Within DFT-LDA, KLaO2 (space group R-3m) (+1.2% biaxial strain in the (10-10) plane) is found to have a lattice constant a of 3.655 Å, a lattice constant c of 18.35 Å, a density of 4.882 g/cm³, a mean distance to the nearest neighbour of 2.514 Å, a shortest distance from K to its first shell of neighbours of 2.811 Å and a longest distance from K to its first shell of neighbours of 2.843 Å. Experiment gives unstrained KLaO2 (α-NaFeO2 type, R-3m) a = 3.7, c = 18.71 Å (X-ray powder diffraction) and a density of 4.68 g/cm³ (powder, directly measured, not X-ray density). Li1 Pt2 Sn1 (space group P63/mmc, No. 194) (ε_biax = -0.75% in the (0001) plane) was studied in r2SCAN meta-GGA, where its theoretical band gap equals 0.0 eV. ordered Mg0.5Cd0.5SnO3 (space group R3, No. 146) was studied in DFT (PBEsol), where its electron effective mass equals 0.21 electron masses. ordered PbS0.25Se0.75 (space group R-3m, No. 166) was studied in DFT (PBEsol), where its volume equals 28 Å³ per atom.